compound	case	method	remark	conduction band minimum below the vacuum level [eV]
Pb₃GeSSe₂Te	freestanding sheet, +0.75% uniaxial strain along a shortest lattice vector	HSEsol	doubtful	3.54
Sb₂Te₃ (antimony telluride)	freestanding sheet	r2SCAN	-	3.94
Sn₃S₅Se	freestanding sheet	HSE06@PBE	doubtful	4.99
InBi₂SbTe₆	freestanding sheet	r2SCAN	doubtful	4.56
BN (boron nitride)	freestanding sheet	HSE06@PBE	-	0.98
CdS	sheet	HSE06@PBE	-	4.16
ScInNb2S4Se4	sheet, +4% biaxial strain in its plane	PBEsol	doubtful	5.53
BiSb₃S₃Te₃	freestanding sheet, +6% biaxial strain in its plane	HSE06	doubtful	4.73
MoWSe₄	freestanding sheet	RPBE	-	3.72
W₂S₃Se	freestanding sheet	r2SCAN	doubtful	3.93
PtSSe	freestanding sheet	PBE	doubtful	4.85
HfPtSe4	sheet	PW91	-	4.69
SnGeSSe	freestanding sheet	PBE	doubtful	4.04
Pb2SSe	sheet	LDA	-	3.31
ReVS₄	freestanding sheet, on the lattice of MoReS4	PBEsol	-	4.75
WSSe	sheet, -1.6% biaxial strain in its plane	HSE06@PBE	doubtful	3.64
Ge₂CO₂	freestanding sheet, +1.5% biaxial strain in its plane	PBE+D3	-	6.21
HfS₂ (hafnium disulfide)	freestanding sheet, +4% uniaxial strain along a shortest lattice vector	LDA	-	5.51
HfNI (hafnium nitride iodide)	freestanding sheet	PBE	-	4.13
WS₂ (tungsten disulfide)	freestanding sheet	HSE06@PBE	-	3.32
GeSb₂S₄	freestanding sheet	PBE	doubtful	5.00
Bi₂Te₃ (bismuth telluride)	freestanding sheet	PBEsol	-	4.33
MoW₂S₆	freestanding sheet	HSE06@PBE	-	3.49
GeP (germanium phosphide)	freestanding sheet, -1.2% biaxial strain in its plane	PW91	-	3.80
WMoTe4	sheet	PBE	-	3.81
Bi₂S₃ (bismuth sulfide)	freestanding sheet	PBEsol	-	5.37
SnGeSe₂	freestanding sheet, +2% uniaxial strain along a shortest lattice vector, other dimensions held	HSE06	doubtful: the k-points may have missed a band edge, or a crossing of bands	3.53
MoWS₄	freestanding sheet, -1% uniaxial strain along a shortest lattice vector	LAK	-	4.00
NiI₂ (nickel iodide)	freestanding sheet	TPSS	-	4.83
PbSn₃O₄	freestanding sheet, +1.6% uniaxial strain in its plane, at right angles to a shortest lattice vector	optB86b-vdW	doubtful	2.97
InGaS2	sheet, +1.5% biaxial strain in its plane	PBEsol+SOC	doubtful	4.70
MoS₂ (molybdenum disulfide)	freestanding sheet, +3% uniaxial strain along a shortest lattice vector	PBEsol	-	4.28